DFT results

formula  case  functional  remark  ¹¹⁵In isotropic hyperfine constant [MHz]  axial component of the ¹¹⁵In hyperfine tensor, (A∥ − a_iso)/2 [MHz]
c-In₂O₃  nitrogen interstitial, charge +2, spin 1/2, about C1 symmetry, nucleus: In with 6 O at 2.09 to 2.27 Å, 2.6 Å from the atom with the most spin  r2SCAN on HSE06 geometries  the isotropic part lacks core polarization  104  3.24